At the RPBE at r²SCAN's lattice level, the H<sub>i</sub>–H<sub>i</sub> pair in alpha-Al<sub>2</sub>O<sub>3</sub> in R-3c, No. 167 (charge +2, C1 symmetry, local vibrational mode: the highest of 6, mainly a stretch of O-H) (remark: rough, as the stretch pulls hard on its neighbours) shows a harmonic frequency ω of 3146 cm-1.
At the HISS level, Vac<sub>Hf</sub> in zircon-type HfSiO<sub>4</sub> (spin state with total moment 2 μB for defect charge +2 and 1 μB for defect charge +1, metastable form of the defect at charge +1) shows a mass-weighted lattice relaxation ΔQ between the +2 and +1 charge states of 2.68 amu^½ Å and a largest atom displacement on changing charge state, +2/+1 of 0.17 Å.
According to r²SCAN-D4//ωB97X-D3(BJ), the gas-phase dissociation Ru(EtCp) → Ru + EtCp (remark: not checked against measurements; an atom's spin-orbit lowering may be too small) has a bond dissociation energy D_0 of 3.09 eV.
According to B2GP-PLYP-D3(BJ)//ωB97X-D3(BJ), gaseous TeMe(SiH3) (name: methyl(silyl)tellurium) (remark: not checked against measurements) has a vertical ionization potential of 8.14 eV, an IP_ad of 7.95 eV, an adiabatic electron affinity (anion is a weakly bound complex of fragments) of 0.19 eV and a vertical detachment energy (VDE) of the anion as a loosely bound fragment complex of 2.36 eV.
According to HSE06 on r²SCAN geometries, an O atom (bonded to 4 In; 2.70 Å from the defect) at interstitial H (charge -1; as a hydroxyl; nearest metals In at 2.4 Å, In at 2.5 Å, In at 2.5 Å, In at 2.6 Å and In at 3.1 Å) in amorphous In-Ga-Zn-O (In:Ga:Zn = 10:1:1) (remark: such values missed their lab check; a learned potential made the glass; it may ionize in a larger cell; metals trap two of the electrons, and in HSE06 such forms are almost never as stable as charge +1; includes a lasting rearrangement of the glass) has a C_Q(¹⁷O) of 2.12 MHz.
According to ωB97M-V//ωB97X-D3(BJ), the gas-phase dissociation Ti(tBu)Cl3⁺ → TiCl3⁺ + tBu (remark: not checked against measurements; the ion is at best metastable) has a dissociation energy at 0 K of 2.47 eV.
According to ωB97M-V//ωB97X-D3(BJ), gaseous SnMe(NMe2) (name: (dimethylamido)(methyl)tin) (remark: not checked against measurements) has a vertical ionization potential of 8.05 eV, an IP_ad of 7.50 eV, a vertical first electron affinity of 0.22 eV, an adiabatic EA of 0.44 eV and a first VDE of the corresponding monoanion of 0.68 eV.
At the harmonic transition-state theory on r²SCAN+rVV10//rev-vdW-DF2 level, splitting of Zn(C<sub>2</sub>H<sub>5</sub>)Cl* into co-products ZnCl* and C<sub>2</sub>H<sub>5</sub>* on the (110) face of molybdenum (remark: the same calculation in rev-vdW-DF2 missed its lab check on barriers; only an estimate, as no saddle converged; a reactant or product has no intact minimum) shows a log10 k<sub>b</sub> (s⁻¹ per site, unit coverages) at 300 °C of -9.7.
According to B2GP-PLYP-D3(BJ)//ωB97X-D3(BJ), gas-phase dissociative attachment (e + WF<sub>4</sub>(OH) → OH⁻ + WF<sub>4</sub>) (remark: not checked against measurements) has a thermochemical threshold E<sub>th</sub>(0 K) of 2.27 eV.
According to r²SCAN, C<sub>i</sub> in alpha-quartz SiO<sub>2</sub> (most stable geometry for each charge state) (remark: not checked against measurements) has a V<sub>rel</sub> (q = 0) of 19.0 Å³, a slope of the defect formation energy versus biaxial strain in the (001) plane (tensile positive) for charge state 0 of -81 meV/%, a strain sensitivity of the defect formation energy under [100] uniaxial tensile stress, signed minimum over orientations (q = 0) of -65 meV/% and a dE_f/dε for uniaxial stress ∥ [100] (ε > 0 in tension, q = 0, max. over orientations) of -12 meV/%.
At the r²SCAN on HSE06 geometries level, Vac<sub>Ga</sub> in β-Ga<sub>2</sub>O<sub>3</sub> (charge +1, spin 1, on the Ga site with 4 O at a mean 1.84 Å, about C1 symmetry, nucleus: O with 1 O at 1.31 Å and 1 Ga at 2.17 Å, 6.56 Å from the atom with the most spin) (remark: a lower, rearranged state exists; the state is in doubt) shows a quadrupolar coupling constant χ of oxygen-17 of 15.5 MHz and a net spin within the atom's Voronoi cell of 0.561 electrons.
According to HSE06 + transition-state theory with a kT/h prefactor, an O vacancy near the interface of orthorhombic Hf<sub>0.5</sub>Zr<sub>0.5</sub>O<sub>2</sub>(100) on amorphous SiO<sub>2</sub> (0.3 Å into the orthorhombic Hf0.5Zr0.5O2 from interface 1, total charge +2, reaction: H in the O vacancy + H on a nearby anion → the vacancy + H2) (remark: one path at one site in one model; an end point may not be fully relaxed; more than one step, with one saddle converged; not checked against measurements) has a log10 k<sub>f</sub> (k<sub>f</sub> in s⁻¹, ZPE-corrected) at 125 °C of 10.2 and a log10 k<sub>f</sub> (k<sub>f</sub> in s⁻¹, ZPE-corrected) at 400 °C of 11.6.
At the rev-vdW-DF2 level, a single Cu_Si defect 1.9 Å beneath the Si-terminated TaSi<sub>2</sub>(10-12) surface shows a Cu height above the topmost atoms of the clean surface of -2.03 Å, an off-site relaxation distance of copper of 0.16 Å, a shortest d(Cu–Si) of 2.43 Å, a shortest d(Cu–Ta) of 2.63 Å, a Cu Bader charge of -0.41 e and a Δr<sub>max</sub> (host atoms) of 0.26 Å.
At the DD-PBE0 on HSE06 geometries level, Vac<sub>Ga</sub> in InGaZnO<sub>4</sub> in P2/m, No. 10 (Ga and Zn ordered in rows, charge -2, spin 1/2, about Cs symmetry, nucleus: Zn with 4 O at 1.95 to 2.01 Å, 1.97 Å from the atom with the most spin, mean of 2 alike) (remark: this charge is never the stable one; a lower, rearranged state exists; the state is in doubt; the sign means little, as η is near 1) shows a C<sub>Q</sub>(⁶⁷Zn) of 11.2 MHz.
According to rev-vdW-DF2, an adsorbed layer of CH<sub>3</sub> on Si-terminated CoSi<sub>2</sub>(111) (in-plane cell area 1.12 nm²) (remark: the surface itself rearranges; at best metastable in rev-vdW-DF2; a forced packing, past saturation) has an eΦ at an adsorbate coverage of 13.5 per nm² of 3.37 eV and an average Bader charge per adsorbate at a coverage of 13.5 nm⁻² of -0.63 e.
According to HSE06, Ti<sub>Si</sub> in 4H-SiC (most stable geometry for each charge state) (remark: not checked against measurements) has a formation energy change ΔE<sub>form</sub> at the VBM for defect charge -1 and a -1.5% hydrostatic change in cell volume of 164 meV, a formation energy change ΔE<sub>form</sub> at the VBM for defect charge -1 and a +1.5% hydrostatic change in cell volume of -162 meV, a formation energy at +2% (001) biaxial strain relative to the unstrained crystal, charge state -1, Fermi level at the valence band maximum of -582 meV, a change in defect formation energy at -1% strain under uniaxial stress along [100] for charge state -1, most favorable orientation, Fermi level at the VBM of 6 meV and a change in defect formation energy at +1% strain under uniaxial stress along [100] for charge state -1, most favorable orientation, Fermi level at the VBM of -148 meV.
According to HSE06, Pb on Si's site in beta-Si3N4 in P63/m (net spin 0 μB at charge 0 and 1 μB at charge -1) (remark: one charge is never the lowest (negative U)) has a (0/-1) acceptor level above the valence band of 4.01 eV and a (0/-1) acceptor level below the conduction band of 1.76 eV.
At the PBEsol + dilute-defect thermodynamics with r²SCAN vibrations level, Li<sub>i</sub> in Al<sub>3</sub>Li in Pm-3m, No. 221 (lowest-energy non-dumbbell interstitial found, in an open site) (remark: not checked against measurements) shows a log10 of the equilibrium defect concentration per lattice site at 400 °C in the stoichiometric crystal of -15.4, a log10 of the equilibrium defect site fraction (per lattice site) at 400 °C, 0.2 at.% Al excess of -15.4 and a log10 of the equilibrium defect site fraction (per lattice site) at 400 °C, 0.2 at.% Li excess of -15.3.
At the r²SCAN + Boltzmann transport with a constant relaxation time level, ScCoB<sub>4</sub> in Pbam, No. 55 (geometry optimized at the r²SCAN level, axis convention c < a < b) (remark: this method missed its lab check on Hall coefficients for a constant mean free path; the mean Hall coefficient's sign depends on the scattering that is assumed) shows a 295 K ordinary Hall coeff. (low field, B along a, − for electrons, + for holes) of 2.42 ×10⁻¹⁰ m³/C, a weak-field ordinary Hall coefficient at 295 K with the magnetic field along the b axis of 6.33 ×10⁻¹⁰ m³/C, a R<sub>H</sub> (ordinary, B → 0, B ∥ c, T = 295 K, negative if electron-like) of -3.48 ×10⁻¹⁰ m³/C and a direction-averaged ordinary low-field Hall coefficient R<sub>H</sub> at 295 K (negative for electrons) of 1.76 ×10⁻¹⁰ m³/C.
According to harmonic transition-state theory on r²SCAN+rVV10//rev-vdW-DF2, AlHCl<sub>2</sub>(ads) → AlHCl(ads) + Cl(ads) on the Co(0001) surface (remark: the same calculation in rev-vdW-DF2 missed its lab check on barriers; a bond is so stretched that an adsorbate may be little more than its pieces; the path may not begin at the reactant's pose) has a log10 of the forward rate constant in s⁻¹ at 200 °C of 12.7, a log10 of the forward rate constant in s⁻¹ at 300 °C of 12.6 and a log10 of the forward rate constant in s⁻¹ at 400 °C of 12.6.
According to HSE06 on r²SCAN geometries, a Zn atom (bonded to 4 O; 3.86 Å from the defect) at interstitial H (charge -1; as H on metal; nearest metals Ga at 1.6 Å, Zn at 2.4 Å, In at 2.7 Å, In at 3.3 Å and In at 3.3 Å) in amorphous In-Ga-Zn oxide (In:Ga:Zn = 2:1:1) (remark: such values missed their lab check; a learned potential made the glass; usually not the lowest form at this charge) has a ⁶⁷Zn quadrupole coupling C_Q (eQV_zz/h) of 28.6 MHz.
At the rev-vdW-DF2 level, the surface reaction CH<sub>3</sub>* → CH<sub>2</sub>* + H* on the Si-terminated MnP-type RhSi(011) surface (axes b < a < c) (remark: this method missed its lab check) shows an activation energy from the adsorbed reactant of 1.26 eV.
At the r²SCAN-D4//ωB97X-D3(BJ) level, gaseous ZnCl(NC4H8) (name: chloro(pyrrolidino)zinc) (remark: not checked against measurements) shows a vertical ionization potential of 7.78 eV, an IP_ad of 7.37 eV, an adiabatic EA of 0.72 eV and a first VDE of the corresponding monoanion of 1.94 eV.
At the r²SCAN+rVV10//rev-vdW-DF2 level, dissociation of adsorbed cyclo[C(CHCH<sub>3</sub>)CHCHCHCH] into cyclo[C(CHCH<sub>2</sub>)CHCHCHCH]* and H* on Ni(111) (remark: the same calculation in rev-vdW-DF2 missed its lab check) shows an activation energy from the adsorbed reactant of 0.45 eV and an E<sub>TS</sub> relative to the gas-phase reactant of -2.55 eV.
According to PBE0-D3(BJ)//ωB97X-D3(BJ), gaseous BiPh (name: phenylbismuth) (remark: the singlet is spin-contaminated, so the true gap is probably about twice this) has a singlet–triplet splitting ΔE<sub>ST</sub> (singlet minus triplet, no ZPE) of 0.31 eV.
At the HSE06 level, Ba<sub>2</sub>Cu<sub>3</sub>P<sub>4</sub> in Ibam, No. 72 (geometry optimized at the r²SCAN level, axis convention c < a < b) shows an areal ballistic conductance for transport normal to the (001) plane of 0.245 ×10¹⁵ S/m², an areal ballistic conductance for transport normal to the (100) plane of 0.275 ×10¹⁵ S/m², an areal ballistic conductance for transport normal to the (010) plane of 0.209 ×10¹⁵ S/m², an areal ballistic conductance for transport normal to the (110) plane of 0.262 ×10¹⁵ S/m², an areal ballistic conductance for transport normal to the (101) plane of 0.271 ×10¹⁵ S/m² and an areal ballistic conductance for transport normal to the (011) plane of 0.232 ×10¹⁵ S/m².
At the r²SCAN level, MoSi<sub>2</sub> (C11b), (112)[1-10] symmetric tilt GB, Cu on Mo site (substitutional at the most compressed Mo site, one solute per 0.82 nm²) (remark: not checked against measurements) shows a solute binding energy relative to a substitutional site in bulk MoSi<sub>2</sub>, negative if bound of -0.65 eV.
According to HSE06 at r²SCAN's lattice, the Sn<sub>Si</sub>–C<sub>i</sub> pair in diamond cubic Si (charge 0, Cs symmetry, local vibrational mode: the 3rd highest of 3, mostly of atoms other than the defect's C) has a harmonic wavenumber for a supercell of 64 lattice sites with single-k-point sampling of 545 cm-1.
According to RPBE on r²SCAN+rVV10 geometries, a polar tetragonal (P4mm) BaTiO<sub>3</sub>(001) slab between the (001) faces of two short-circuited gold electrodes (17 cation planes thick, ending in TiO2, fcc Au strained to fit the film, abrupt single-domain model) (remark: the same calculation in r2SCAN+rVV10 missed its lab check; sensitive to the k-mesh; carriers spilled into the film in r2SCAN+rVV10, so barriers and fields reflect a pinned band edge, not the interface; includes any change in the interface's bonding) has a ΔΦ<sub>B</sub> for electrons (P away from electrode − P toward electrode) of 0.16 eV.
According to DD-PBE0, a peroxide defect formed by hole self-trapping (charge state +2) in amorphous In-Ga-Zn-O (In:Ga:Zn = 1:4:1) (localized within a few Å of a VBM O site, initially with d(O–Ga) = 1.86 Å and d(O–Zn) = 2.01, 2.03, 2.19 Å) (remark: a learned potential made the glass; not checked against measurements, and a related check on crystals missed; one site in one model) has a (+2/0) transition level below the conduction band of 2.53 eV and a (+2/0) transition level above the valence band of 1.60 eV.
According to HSE06, a vacancy of N in wurtzite AlN in P63mc (in its lowest form at each charge) (remark: not checked against measurements) has a lowest eigenvalue of the elastic dipole tensor in charge state 0 (positive for lattice expansion) of -3.8 eV, an intermediate principal elastic dipole component, charge 0 (sign convention: positive = expansive) of -2.4 eV and an elastic dipole tensor, max. principal value (q = 0, > 0 for expansion) of 5.1 eV.
According to r²SCAN + T-matrix and Boltzmann transport, P<sub>O</sub> in monoclinic HfO<sub>2</sub> in P2<sub>1</sub>/c, No. 14 (P relaxed away from the three-coordinate oxygen site, resembling a vacancy–interstitial complex, +5 charge state, electron–phonon scattering not included, orientationally averaged) (remark: this method missed its lab check on dopants that give free carriers; the defect's scattering is probably a little low; the host's anharmonic force constants fit less well than usual) has a n<sub>defect</sub> for a 10% reduction in κ<sub>L</sub> at 300 K of 1.8e+19 per cm³ and a n<sub>defect</sub> for a 50% reduction in κ<sub>L</sub> at 300 K of 2.7e+20 per cm³.